| crystal | space group | system | functional | remark | result |
|---|---|---|---|---|---|
| Tl2LiScF6 | Fm-3m | at 6 GPa | HSE03 | - | theoretical band gap 5.1 eV |
| Ca2In2O5 | Ima2 | on the lattice of Sr2In2O5 | PBE | doubtful: the cells may differ in a second way, such as a distortion that only some of them made, so their differences needn't come from the stated change | theoretical smallest direct gap 0.863 eV |
| NaCl-type ScC | - | - | WC | - | density of states within about 0.2 eV of the Fermi level 0.688 states/eV per atom; mean Fermi velocity 5.781 10⁵ m/s |
| fcc CrH₂ | - | - | MACE-MPA-0 (machine-learned potential) | not the ground state | volume 6 Å³ per atom |
| AlGaNAs | Pmc2₁ | - | PBE | doubtful: it includes the strain energy of another functional's geometry | energy relative to the Pm order -18.59 meV/atom |
| AgInO | F4̄3m | - | SevenNet-0 (machine-learned potential) | - | volume 16 Å³ per atom |
| NiCu | Pm-3m | at 12 GPa | r2SCAN | - | mean Fermi velocity 2.335 10⁵ m/s; largest spin moment on one atom 0.253 μB |
| HfZrO4 | Pmn21 | - | PBEsol | - | theoretical band gap 3.5 eV |